Calculated properties

* RuAl5 (space group P-3m1): PET-OMat-S (machine-learned potential) lowest optical phonon at the zone centre (negative if imaginary) 60.76 cm⁻¹
* rhombohedral Ga2Al5As5P2 (space group R3m): DFT-PBEsol lowest optical phonon at the zone centre (negative if imaginary) 39.96 cm⁻¹, mean lattice thermal conductivity at 300 K 46.34 W/(m K), lattice thermal conductivity across the c axis at 300 K 49.85 W/(m K), lattice thermal conductivity along the c axis at 300 K 39.32 W/(m K), mean lattice thermal conductivity at 300 K with a single isotope of each element 46.84 W/(m K)
* BaCo2F6 (space group P-31m), +0.8% uniaxial strain along [11-20]: DFT-PBEsol lowest optical phonon at the zone centre (negative if imaginary) 73.90 cm⁻¹
* B20 RuGe (space group P213), -0.5% uniaxial strain along [110]: DFT-PBEsol lowest optical phonon at the zone centre (negative if imaginary) 117.6 cm⁻¹
* trigonal InGa2N3 (space group P3m1), on the lattice of InAl2N3: DFT (r2SCAN) lowest optical phonon at the zone centre (negative if imaginary) 51.96 cm⁻¹
* PdCu4Sb (space group F-43m), +1.12% shear strain between [001] and [110]: PET-OMAD-S (machine-learned potential) lowest optical phonon at the zone centre (negative if imaginary) 12.12 cm⁻¹
* HfAsSb (space group P4/nmm): PET-MAD-S 1.6 (machine-learned potential) lowest optical phonon at the zone centre (negative if imaginary) 52.48 cm⁻¹
* hexagonal Co3Si (space group P63/mmc), -1.2% uniaxial strain along [0001]: GFN1-xTB (tight binding) lowest optical phonon at the zone centre (negative if imaginary) 96.64 cm⁻¹
* tetragonal TiPtAuZn (space group I-4m2): MACE-MPA-0 (machine-learned potential) (remark: doubtful: it relaxed to a cell whose proportions differ from the given one's by over 8%) lowest optical phonon at the zone centre (negative if imaginary) 58.15 cm⁻¹
* cubic Sc2NiZn (space group Fm-3m): PET-OMat-S (machine-learned potential) lowest optical phonon at the zone centre (negative if imaginary) 66.43 cm⁻¹
* trigonal Si11C (space group P3m1): GFN1-xTB (tight binding) lowest optical phonon at the zone centre (negative if imaginary) -58.69 cm⁻¹
* trigonal Pb2SnSe2Te (space group P-3m1), +3% biaxial strain in the (10-10) plane: SevenNet-0 (machine-learned potential) lowest optical phonon at the zone centre (negative if imaginary) -52.42 cm⁻¹